- methylated amorphous SiO2 with 2.8 × 10¹⁴ Si-CH3/cm² and 1.4 × 10¹⁴ OH/cm² (SiOCH model), tricarbonyl(1,3-cyclohexadiene)ruthenium adsorbed on a full inhibitor layer of butylphosphonic acid (bound by BuPO3H2 + OH* → PC4H10O3* + H2O; 0.7 per nm²), surface cell area 1.45 nm²: transition-state theory on r2SCAN+rVV10 (remark: not checked against measurements; one patch of a glass that a learned potential made; the slab may have a lower form; with estimated vibrations) Arrhenius activation energy for molecular desorption (250 °C) 0.57 eV, lg(A/s⁻¹) for desorption of the undissociated molecule, T = 250 °C 18.1, common logarithm of k_des in s⁻¹ for the molecularly adsorbed species leaving intact at 150 °C 11.3, common logarithm of k_des in s⁻¹ for the molecularly adsorbed species leaving intact at 250 °C 12.6